Simulation summary

DFT (r2SCAN) predicts that an ordered alloy with Cd on 1 of 8 Al sites in AlN (space group P63mc) (wurtzite structure, neutral Al7CdN8 cell of symmetry P3m1, in tension along [0001], other stresses relaxed) (remark: not checked against measurements; earlier instabilities weren't tested) has a relative change in ideal tensile strength (ITS) compared with the undoped material of -21.2 %.